Computed values

Ru2Pt [P-3m1] was studied in DFT (r2SCAN), where its bare conduction-electron plasma energy Ep equals 8.18 eV, its minimum Drude plasma frequency over polarization directions equals 6.22 eV, its plasmonic figure of merit −ε′/ε″ at 633 nm equals 0.92, its fraction of incident sunlight absorbed by an opaque specimen equals 21 %, its daylight transmittance of a 10 nm film equals 9 % and its bandwidth of hyperbolic dispersion equals 0.00 eV.
Within DFT (r2SCAN), Na2HI [P4/nmm] is found to have an average electron effective mass of 0.51 m0.
Within r²SCAN+SOC, RbNa2AcCl6 [R3] is found to have a SOC-induced valence-band spin splitting of 11 meV, a valence-band spin-splitting constant of 0.07 eV Å, a spin splitting of the conduction band of 2 meV and a spin-splitting coefficient α for conduction electrons of 0.12 eV Å.
Ge3SbSe6 [P2_1/m] was studied in r²SCAN+rVV10, where its ΔHf equals -0.17 eV/atom.